Simulation summary

a nitrogen dangling bond with three Ga neighbours plus an added H atom, near the interface of a Si3N4 on GaN(1-100) stack (0.8 Å from interface 1 on the GaN side) was studied in r2SCAN (remark: one site in one model; a lower structure may be missing; not checked against measurements), where its binding energy (positive if bound) relative to interstitial H 5.3 Å into the GaN (Fermi level at the CBM of GaN) equals 3.03 eV.